| Formula | Space group | Case | Functional | Remark | Work function [eV] |
|---|---|---|---|---|---|
| monoclinic La₆C₂N | C2/m | (010)-oriented surface, 7.3 Å thick | hybrid DFT (HSE06) | - | 2.45 |
| NiTa₂S₆ | - | sheet | DFT (PBEsol) | - | 5.61 |
| tetragonal NiCuAl₂ | P4/mmm | (110)-oriented surface, 6.1 Å thick | hybrid DFT (HSE06) | doubtful | 4.74 |
| CaRuSn | - | (100) film, ~9 Å thick, indexed on the ordered crystal's axes, outermost Ca replaced by Y | EV93 | - | 3.34 |